polar Pca2₁ ZrO₂ with cation-site fractions of 6.25% Ba and 6.25% W, zero external stress, one Zr₂₈Ba₂W₂O₆₄ SQS supercell, one domain, index 1 for the long axis and 3 for the polar axis, pointing along P relative to fluorite by DFT-PBEsol (remark: not checked against measurements; uncertain, as one strain is very soft) → piezoelectric strain constant d31 -10.7 pm/V, piezoelectric strain constant d32 -0.3 pm/V, piezoelectric strain constant d15 -6.2 pm/V, piezoelectric strain constant d24 17.8 pm/V
polar Pca2₁ HfO₂ with cation-site fractions of 9.38% Sc and 9.38% P, zero external stress, one Hf₂₆Sc₃P₃O₆₄ SQS supercell, one domain, index 1 for the long axis and 3 for the polar axis, pointing along P relative to fluorite by r2SCAN+rVV10 (remark: not checked against measurements) → piezoelectric strain constant d31 -8.3 pm/V, piezoelectric strain constant d32 -4.5 pm/V, piezoelectric strain constant d15 -8.0 pm/V, piezoelectric strain constant d24 7.7 pm/V
polar orthorhombic (Pca21) ZrO₂ with Tm on 18.8% of the cation sites and compensating vacancies on 4.69% of the O sites, zero external stress, one Zr₂₆Tm₆O₆₁ SQS supercell, one domain, index 1 for the long axis and 3 for the polar axis, pointing along P relative to fluorite by DFT-HSE06 (remark: not checked against measurements; the polar phase is strongly distorted) → piezoelectric strain constant d31 1.8 pm/V, piezoelectric strain constant d32 -2.9 pm/V, piezoelectric strain constant d15 2.4 pm/V, piezoelectric strain constant d24 7.6 pm/V
polar orthorhombic (Pca21) ZrO₂ with Ti on 18.8% of the cation sites, zero external stress, one Zr₂₆Ti₆O₆₄ SQS supercell, one domain, index 1 for the long axis and 3 for the polar axis, pointing along P relative to fluorite by DFT-PBEsol (remark: not checked against measurements; uncertain, as one strain is very soft) → piezoelectric strain constant d31 -21.6 pm/V, piezoelectric strain constant d32 -5.1 pm/V, piezoelectric strain constant d15 -16.1 pm/V, piezoelectric strain constant d24 9.3 pm/V
ZrO₂ (polar orthorhombic, Pca2_1) co-doped with La on 12.5% and Ti on 6.25% of cation sites, with charge-compensating vacancies on 3.12% of the O sublattice, zero external stress, one Zr₂₆La₄Ti₂O₆₂ SQS supercell, one domain, index 1 for the long axis and 3 for the polar axis, pointing along P relative to fluorite by r2SCAN+rVV10 (remark: not checked against measurements; the polar phase is strongly distorted) → piezoelectric strain constant d31 12.1 pm/V, piezoelectric strain constant d32 -7.1 pm/V, piezoelectric strain constant d15 13.7 pm/V, piezoelectric strain constant d24 33.0 pm/V
polar orthorhombic (Pca21) Hf₀.₅Zr₀.₅O₂ with Yb on 12.5% of the cation sites and compensating vacancies on 3.12% of the O sites, zero external stress, one Hf₁₄Zr₁₄Yb₄O₆₂ SQS supercell, one domain, index 1 for the long axis and 3 for the polar axis, pointing along P relative to fluorite by DFT-HSE06 (remark: not checked against measurements) → piezoelectric strain constant d31 1.5 pm/V, piezoelectric strain constant d32 -2.9 pm/V, piezoelectric strain constant d15 3.2 pm/V, piezoelectric strain constant d24 8.9 pm/V
polar Pca2₁ Hf₀.₅Zr₀.₅O₂ with cation-site fractions of 12.5% Al and 12.5% Ta, zero external stress, one Hf₁₂Zr₁₂Al₄Ta₄O₆₄ SQS supercell, one domain, index 1 for the long axis and 3 for the polar axis, pointing along P relative to fluorite by DFT-PBEsol (remark: not checked against measurements; uncertain, as one strain is very soft) → piezoelectric strain constant d31 -32.6 pm/V, piezoelectric strain constant d32 -2.1 pm/V, piezoelectric strain constant d15 -15.4 pm/V, piezoelectric strain constant d24 -9.8 pm/V
Hf₀.₅Zr₀.₅O₂ (polar orthorhombic, Pca2_1) co-doped with Al on 6.25% and Gd on 6.25% of cation sites, with charge-compensating vacancies on 3.12% of the O sublattice, zero external stress, one Hf₁₄Zr₁₄Al₂Gd₂O₆₂ SQS supercell, one domain, index 1 for the long axis and 3 for the polar axis, pointing along P relative to fluorite by r2SCAN+rVV10 (remark: not checked against measurements; uncertain, as one strain is very soft) → piezoelectric strain constant d31 6.4 pm/V, piezoelectric strain constant d32 -4.8 pm/V, piezoelectric strain constant d15 -3.6 pm/V, piezoelectric strain constant d24 28.7 pm/V